Computed values

We ran HSE06 on r2SCAN geometries on an In atom (neighbours O at 2.12, 2.14, 2.16, 2.16 and 2.43 Å; nearest metal Ga at 3.06 Å; 2.77 Å from the defect) at an O vacancy holding one H (charge 0; as H on metal; the missing O was bonded to 1 In, 1 Ga and 1 Zn; nearest metals Ga at 1.9 Å, In at 2.0 Å, Zn at 2.3 Å, In at 2.8 Å and Ga at 3.0 Å) in a-InGaZnO (In:Ga:Zn = 3:2:1) (remark: a learned potential made the glass; it may ionize in a larger cell; this form is never the stable one in HSE06) and found that its net s spin on the atom (in its PAW sphere) is 0.030 electrons, its net p spin on the atom (in its PAW sphere) is 0.019 electrons and its net d spin on the atom (in its PAW sphere) is 0.008 electrons.
When an H atom (neighbours Zn at 1.74 Å (which has 4 O), Zn at 1.83 Å (4 O), Zn at 1.87 Å (4 O); nearest O at 2.28 and 2.35 Å) at interstitial H (charge 0; as H on metal; nearest metals Zn at 1.7 Å, Zn at 1.8 Å, Zn at 1.9 Å, Zn at 2.8 Å and Zn at 3.5 Å) in amorphous oxide of Ga and Zn in the atomic ratio 1:2 is calculated with LAK on r2SCAN geometries (remark: a learned potential made the glass; the structure isn't a minimum in HSE06; this form is never the stable one in HSE06), the net s spin on the atom (in its PAW sphere) is 0.147 electrons.
When a Zn atom (neighbours O at 1.95, 1.97, 1.99 and 2.16 Å; H at 1.75 Å; nearest metal Ga at 2.85 Å; 1.75 Å from the defect) at interstitial H (charge 0; as H on metal; nearest metals Zn at 1.7 Å, Ga at 2.8 Å, Ga at 2.8 Å, Zn at 3.0 Å and Zn at 3.1 Å) in a-InGaZnO (In:Ga:Zn = 1:3:2) is calculated with DFT (r2SCAN) (remark: a learned potential made the glass; the structure isn't a minimum in HSE06; this form is never the stable one in HSE06), the net s spin on the atom (in its PAW sphere) is -0.009 electrons, the net p spin on the atom (in its PAW sphere) is 0.017 electrons and the net d spin on the atom (in its PAW sphere) is 0.077 electrons.
When a Zn atom (neighbours O at 1.90, 1.94 and 2.00 Å; nearest metal Ga at 2.85 Å; 1.85 Å from the defect) with the most spin in its sphere at an O vacancy (charge +1; the missing O was bonded to 1 Ga and 3 Zn; nearest metals Zn at 1.8 Å, Zn at 1.8 Å, Zn at 2.1 Å, Ga at 2.7 Å and In at 3.5 Å) in a-InGaZnO (In:Ga:Zn = 1:2:1) is calculated with LAK on r2SCAN geometries (remark: a learned potential made the glass; it may ionize in a larger cell; this form is never the stable one in HSE06), the net s spin on the atom (in its PAW sphere) is 0.056 electrons, the net p spin on the atom (in its PAW sphere) is 0.047 electrons and the net d spin on the atom (in its PAW sphere) is 0.009 electrons.